crystal & space group & theory & calculated E$_{g}$ [eV] \\
\hline
Hf2PtS4Se2 & P3m1 & r²SCAN+D3(BJ) & 0.75 \\